PbSe, atomically thin sheet, -0.5% uniaxial strain in its plane, at right angles to a shortest lattice vector / PBEsol / average nearest-neighbor distance 2.796 angstrom / distance between the outermost atomic planes 2.852 angstrom / min. Se–1NN distance 2.796 angstrom / longest center-to-vertex distance in the Se coordination polyhedron 3.056 angstrom / in-plane transverse strain 0.297 %
CoPdO2 (R-3m), on the lattice of CoNiO2 / PBEsol / average nearest-neighbor distance 1.982 angstrom / average Pd-site bond length (6 nearest neighbors) 2.291 angstrom
rock-salt MgS, +3.6% shear strain between [001] and [110] / PBE / average nearest-neighbor distance 2.615 angstrom / min. Mg–1NN distance 2.615 angstrom / longest center-to-vertex distance in the Mg coordination polyhedron 2.615 angstrom
Hf3SSe5, atomically thin sheet / LDA / average nearest-neighbor distance 2.588 angstrom / distance between the outermost atomic planes 3.164 angstrom / unit cell dimension a 3.658 angstrom / cell length b 18.99 angstrom / average Hf-site bond length (6 nearest neighbors) 2.614 angstrom
CaIn2Al2 (Imm2), on the lattice of SrIn2Al2 / PBE / average nearest-neighbor distance 2.893 angstrom / average Ca-site bond length (16 nearest neighbors) 3.675 angstrom
HfTi3Si8 (Imm2), +4.5% shear strain between [001] and [010] / PBE / average nearest-neighbor distance 2.501 angstrom / min. Hf–1NN distance 2.648 angstrom / longest center-to-vertex distance in the Hf coordination polyhedron 2.902 angstrom
Zn2Ga2O5 (P63/mmc), on the lattice of Zn2In2O5 / PBEsol / average nearest-neighbor distance 2.051 angstrom / average distance from the Ga site to the atoms in its nearest-neighbour shell 2.108 angstrom
Sb8Se6Te5S, sheet, +1% biaxial strain in its plane / LDA / average nearest-neighbor distance 2.732 angstrom / distance between the outermost atomic planes 11.15 angstrom / min. Te–1NN distance 2.827 angstrom / longest center-to-vertex distance in the Te coordination polyhedron 3.306 angstrom
Sc3C2Br (P-3m1), on the lattice of Sc3C2Cl / r2SCAN / average nearest-neighbor distance 2.352 angstrom / average Br-site bond length (6 nearest neighbors) 2.878 angstrom
ordered ZnGa0.5Al1.5O4 (Cm), on the lattice of Zn2InAl3O8 / PBE / average nearest-neighbor distance 1.947 angstrom / average Ga-site bond length (6 nearest neighbors) 2.110 angstrom
GeS, sheet, +0.75% biaxial strain in its plane / PBE / average nearest-neighbor distance 2.421 angstrom / distance between the outermost atomic planes 2.547 angstrom / min. S–1NN distance 2.421 angstrom / longest center-to-vertex distance in the S coordination polyhedron 2.472 angstrom
Pb2LaNbO6 (C2/m), +1% biaxial strain in the (010) plane, other dimensions held / PBE / average nearest-neighbor distance 2.150 angstrom / min. Pb–1NN distance 2.474 angstrom / longest center-to-vertex distance in the Pb coordination polyhedron 2.571 angstrom
TaTiS2Se2 (C2/m), +1.5% biaxial strain in the (100) plane, other dimensions held / PBE+D3(BJ) / average nearest-neighbor distance 2.489 angstrom / min. Ta–1NN distance 2.473 angstrom / longest center-to-vertex distance in the Ta coordination polyhedron 2.583 angstrom
ordered In0.375Ga0.625Se, atomically thin sheet, -2% biaxial strain in its plane / LDA / average nearest-neighbor distance 2.453 angstrom / distance between the outermost atomic planes 5.351 angstrom / min. In–1NN distance 2.541 angstrom / longest center-to-vertex distance in the In coordination polyhedron 2.692 angstrom
LuMnHg2 (P4/mmm), +2% biaxial strain in the (100) plane, other dimensions held / PBEsol / average nearest-neighbor distance 2.954 angstrom / min. Mn–1NN distance 2.900 angstrom / longest center-to-vertex distance in the Mn coordination polyhedron 2.900 angstrom
Ni3Fe (Pmmn), +3% biaxial strain in the (001) plane, other dimensions held / PBE / average nearest-neighbor distance 2.523 angstrom / min. Ni–1NN distance 2.522 angstrom / longest center-to-vertex distance in the Ni coordination polyhedron 2.612 angstrom